First-principles data

With r2SCAN, we obtain for BiSb₃Y₄ in R-3m, rhombohedral a shear modulus of 39 GPa and a Young's modulus of 97 GPa. With HSE06, we obtain for O₇Si₂W in P4bm, tetragonal a calculated least direct gap of 4.85 eV.